DFT results

Ca₄BiTe₂Br in I4/mmm, iodine dopant on a tellurium site, site fraction 1/10 by r²SCAN+D4 (remark: doubtful) → energy of substitution 0.84 eV
ordered Sn₀.₂Ge₀.₈ in C2/m, aluminum dopant on a tin site, site fraction 1/6 by LDA (remark: doubtful: it includes the strain energy of another functional's geometry) → energy of substitution -0.31 eV
LiFeSnPbO6 in R3 by HSE06 (remark: doubtful: the run may have ended in a false, metastable or unconverged electronic or spin state) → magnetic moment 0.10 μB per atom
CoPdZn₆ in P4/mmm, iron dopant on a palladium site, site fraction 1/4 by r2SCAN → DOS within ~0.4 eV of EF 0.380 states/eV per atom, spin polarisation in the vicinity of the Fermi level -28.64 %, total magnetization of the cell 7.949 μ_B, largest atomic spin magnetic moment 2.662 μ_B
(101̄0) Ti₆N₂O surface in P3̄1m, film 8.9 angstroms in thickness by HSE06 → E_vac − EF 2.94 eV
BaPd2Ag4 in I4/mmm, (100) surface, 3.5 Å film by SG4 (remark: doubtful: it includes the strain energy of another functional's geometry) → specific surface energy 1.18 J/m²
(0 0 1) Pd₃AuCu surface in C2/c, film 4.5 angstroms in thickness by PBEsol → E_vac − EF 5.36 eV
Ba3As2Sb in P-62m by r2SCAN → elastic stiffness c44 18.09 GPa, Poisson's ratio νH in the Hill approximation 0.297, longitudinal sound velocity vl (polycrystalline) 3.355 km s⁻¹, aggregate shear-wave velocity VS 1.804 km s⁻¹, Debye characteristic temperature from elastic data 177.0 K
Zr₂Rh₃Si in R3̄m, arsenic dopant on a silicon site, site fraction 1/4 by HSE12s → DOS within ~0.4 eV of EF 0.497 states/eV per atom
ZnGaAsS in R3m, (11-20) surface, 5.9 Å film by HSE06 → average nearest-neighbor distance 2.342 Å, vertical distance between the film's topmost and bottommost nuclei 4.517 Å, shortest interatomic distance d_min 2.270 Å
Cs5CuAs2 in R-3m, (10-10) surface, 7.1 Å film by BEEF-vdW (remark: doubtful: it includes the strain energy of another functional's geometry) → specific surface energy 0.17 J/m²
U₃FePt₂Ga₃ in P6̄ by r2SCAN (remark: doubtful) → magnetic moment 0.60 μB per atom
(0 0 1) Mn₃P surface in Cmcm, film 8.6 angstroms in thickness by PBEsol (remark: not the ground state; doubtful) → DOS within ~0.2 eV of EF 0.921 states/eV per atom, spin polarisation in the vicinity of the Fermi level -12.18 %, largest atomic spin magnetic moment 2.853 μ_B
Y2CS in P63/mmc, (11-20) surface, 9.2 Å film by r2SCAN → electron affinity 2.97 eV
Fr₂HCl in R3̄m, neutral vacancy on the francium sublattice, 28-atom simulation cell by r2SCAN → total magnetization of the cell 1 μ_B, largest atomic spin magnetic moment 0.210 μ_B
(0 0 1) ordered Ge₀.₅Si₀.₅O₂ surface in P4̄2₁m, film 16.8 angstroms in thickness by PBEsol → ionization energy 6.34 eV